| Crystal | Space group | Functional | Remark | Energy of mixing from SrAgO2 and BaAgO2 in the P4/mmm structure [meV/atom] |
|---|---|---|---|---|
| BaSr2Ag3O6 | C2/m | r2SCAN+rVV10 | doubtful: it includes the strain energy of another functional's geometry | 7.325 |